According to PBEsol, MgZnSSe (space group P3m1, no. 156) has a calculated band gap of 1.64 eV.